When the 180° (100) wall between ferroelectric domains of Pca21 orthorhombic Hf0.5Zr0.5O2 (with the tetragonal pattern kept and the polar layers in register, cations ordered in planes that alternate along c) is calculated with r2SCAN+rVV10 (remark: not checked against measurements), the change in polarization across the wall (with oxygen staying in its cation tetrahedron) is 107.8 μC/cm² and the expansion across the wall is 2 pm.
We ran PBEsol on the 180° (010) wall between ferroelectric domains of Pca21 orthorhombic ZrO2 (Pbca-like wall (tetragonal pattern reversed, polar layers in register), -3% biaxial strain across the polar axis) (remark: not checked against measurements) and found that its change in polarization across the wall (with oxygen crossing the cation plane) is 127.7 μC/cm².
When the 180° (100) wall between ferroelectric domains of Pca21 orthorhombic HfO2 (tetragonal displacement pattern conserved, polar layers translated by 1/2 unit cell, (εa, εb) = (0%, -3%) perpendicular to P) is calculated with r²SCAN (remark: not checked against measurements), the change in polarization across the wall (with oxygen staying in its cation tetrahedron) is 114.9 μC/cm².
We ran PBEsol on the 180° domain wall on (11-20) in wurtzite CuI (the armchair inversion boundary, at -3% biaxial strain across the polar axis) (remark: not checked against measurements) and found that its change in polarization across the wall is 58.6 μC/cm².
When the 180° domain wall on (100) in polar orthorhombic (Pca21) Hf0.75Ce0.25O2 (with the tetragonal pattern kept and the polar layers shifted by half a cell, cations ordered with one Ce in each 12-atom cell) is calculated with r²SCAN (remark: not checked against measurements), the change in polarization across the wall (with oxygen staying in its cation tetrahedron) is 92.6 μC/cm².
We ran r2SCAN+rVV10 on the 180° domain wall on (010) in polar orthorhombic (Pca21) Hf0.75Zr0.25O2 (with the tetragonal pattern kept and the polar layers shifted by half a cell, cations ordered with one Zr in each 12-atom cell) (remark: not checked against measurements) and found that its change in polarization across the wall (with oxygen staying in its cation tetrahedron) is 108.0 μC/cm² and its expansion across the wall is 8 pm.